DFT results

Task: estimate the r2SCAN+rVV10 result for LaGa2P3 in Pm (no spin).
Answer: calculated band gap 0.00 eV

Task: estimate the HSE06 result for chalcopyrite-type ZnGeP₂.
Answer: calculated band gap 1.87 eV
When ZnGeP2 (I-42d) is measured, the band gap is 2.2 eV (chalcopyrite, 0 K, direct).

Q: What does r2SCAN+U+rVV10 give for Co₂Mo₂Te₂O₁₃ in P1?
A: The calculated band gap is 1.27 eV.

Q: What does r²SCAN give for La2Sc3Ni5 in P21/m?
A: The calculated band gap is 0.00 eV.